First-principles data

Calculations on Mg on Al's site in a stack of amorphous Al2O3 between Mo(110) electrodes with 6.2 more O per nm² (2.5 Å from the electrode's outer plane at interface 1, at a site bonded to 5 O, 8.9×10¹³ per cm²) with r2SCAN (remark: one site in one model) yield a ΔN_Bader of the electrode due to the defect (positive for electrons gained) of -0.38, a closest-neighbor bond length of the Mg atom, to O of 1.93 angstrom and a Q_Bader(Mg) of 1.75 e.
With PBEsol, we obtain for interstitial oxygen in an m-HfO2(001) stack contacted on both sides by TiN(111) electrodes (at interface 1, 0.9 Å away from the last atomic plane of the electrode, 6.3×10¹³ cm⁻²) (remark: one site in one model) a ΔN_Bader of the electrode due to the defect (positive for electrons gained) of -0.79 and a Q_Bader(O) of -1.30 e.